{"formula": "Rb2ReI6", "sg": "Fm-3m", "case": "(111) surface, 6.5 Å film", "xc": "DFT-LDA", "remark": "not the ground state", "calculated band gap [eV]": 0.7}
{"formula": "Y8As3Te4Se", "sg": "R-3m", "xc": "optPBE-vdW", "density of states within about 0.4 eV of the Fermi level [states/eV per atom]": 0.413}
{"formula": "ordered MgS0.5Se0.5(010)", "sg": "Pmmn", "case": "film thickness 16.0 Å", "xc": "optB86b-vdW", "ionization energy [eV]": 5.1}
{"formula": "AgCu5Zn4", "sg": "P4/mmm", "case": "(110) surface, 4.2 Å film", "xc": "r²SCAN", "remark": "doubtful: the cells may differ in a second way, such as a distortion that only some of them made, so their differences needn't come from the stated change", "surface energy [J/m2]": 1.2}
{"formula": "Sc4BiTeSe2", "sg": "I-4m2", "xc": "r²SCAN", "density [g/cm³]": 5.940, "mean distance to the nearest neighbour [Å]": 2.736, "lattice constant a [Å]": 5.742, "lattice constant c [Å]": 11.44, "mean distance from Te to its 6 nearest neighbours [Å]": 2.931, "mean distance from Se to its 6 nearest neighbours [Å]": 2.814}
{"formula": "Cu7Zn", "sg": "Fm-3m", "case": "neutral C interstitial, 32-atom cell, Cu-rich", "xc": "r²SCAN+D3(BJ)", "defect formation energy [eV]": 2.7}
{"formula": "ZrTiAg(101)", "sg": "P4/nmm", "case": "film thickness 9.7 Å", "xc": "DFT-LDA", "work function [eV]": 4.0}
{"formula": "ordered InSe0.75S0.25", "case": "ultrathin sheet", "xc": "HSE03", "remark": "doubtful", "ionization energy [eV]": 6.4}
{"formula": "LaIrZn", "case": "(11-20) thin film, about 11 Å thick, with ruthenium in place of the outermost iridium", "xc": "HSE", "work function [eV]": 3.2}
{"formula": "Zn3AsPO8", "sg": "P1", "xc": "GGA-PBEsol", "Poisson's ratio (Hill average)": 0.304, "longitudinal speed of sound in a polycrystal [km/s]": 5.280, "transverse speed of sound in a polycrystal [km/s]": 2.802, "elastic Debye temperature [K]": 411.2}
{"formula": "VGeSb(100)", "sg": "P4/nmm", "case": "film thickness 3.6 Å", "xc": "HSE", "ionization energy [eV]": 4.5}
{"formula": "ordered Mg0.625Zn0.375O", "sg": "P2/m", "case": "Ga replacing Mg (site 3 of 3), 1/10 substitution", "xc": "DFT-LDA", "remark": "doubtful: it includes the strain energy of another functional's geometry", "substitution energy [eV]": 4.3}
{"formula": "LaAt3", "case": "Br replacing At (2-fold site) in a sheet, 1/24 substitution", "xc": "HISS", "calculated widest gap near the Fermi level [eV]": 2.940, "calculated gap between filled and empty levels [eV]": 2.940}
{"formula": "KGeF2Cl(010)", "sg": "P2_1/m", "case": "film thickness 5.9 Å", "xc": "HISS", "ionization energy [eV]": 7.1}
{"formula": "B2 MnPd", "case": "Cd replacing Pd, 1/16 substitution", "xc": "r²SCAN", "remark": "not the ground state", "density of states within about 0.4 eV of the Fermi level [states/eV per atom]": 0.431, "spin polarisation near the Fermi level [%]": -30.07, "net spin moment of the cell [μB]": 72.6, "largest spin moment on one atom [μB]": 4.251}
{"formula": "TaRhNiCu", "sg": "I-4m2", "xc": "GGA-PBEsol", "density of states within about 0.2 eV of the Fermi level [states/eV per atom]": 0.452, "mean Fermi velocity [10⁵ m/s]": 4.685, "shear modulus (Hill average) [GPa]": 90.68, "Young's modulus (Hill average) [GPa]": 241.9, "elastic constant C11 [GPa]": 299.4, "elastic constant C12 [GPa]": 207.0}
{"formula": "magnesium sulphide (MgS)", "sg": "P4_2/mnm", "case": "P replacing S, 1/16 substitution", "xc": "LMBJ", "remark": "doubtful", "calculated widest gap near the Fermi level [eV]": 2.230}
{"formula": "PtPd3(100)", "sg": "I4/mmm", "case": "film thickness 5.8 Å", "xc": "r²SCAN", "surface energy [J/m2]": 1.8}
{"formula": "Ca3Y3AgS8", "sg": "R-3m", "case": "neutral S-site vacancy (5-fold site), 30-atom supercell, elemental reference states", "xc": "DFT-LDA", "remark": "doubtful: it includes the strain energy of another functional's geometry", "defect formation energy [eV]": 3.5}
{"formula": "ilmenite-type ZnGeO3", "sg": "R-3", "case": "Mn substituting for Zn, 1 in 8", "xc": "PBEsol+U", "net spin moment of the cell [μB]": 5.001, "largest spin moment on one atom [μB]": 4.599}
{"formula": "Mg3MnO4", "sg": "I4/mmm", "xc": "HSE12", "remark": "not the ground state", "net moment [μB/atom]": 0.6}
{"formula": "YMn3Al4O12", "sg": "Im-3", "case": "Pb replacing Mn, 1/6 substitution", "xc": "r²SCAN", "remark": "not the ground state", "largest spin moment on one atom [μB]": 3.797}
{"formula": "CsRbMgMnF6", "sg": "Pmmm", "xc": "PBEsol+U", "remark": "doubtful: it includes the strain energy of another functional's geometry", "energy of mixing from Rb2MgMnF6 and Cs2MgMnF6 in the P4/mmm structure [meV/atom]": 1.144}
{"formula": "Ba4CaTa3O12", "sg": "Im-3m", "xc": "HSE", "Poisson's ratio (Hill average)": 0.279}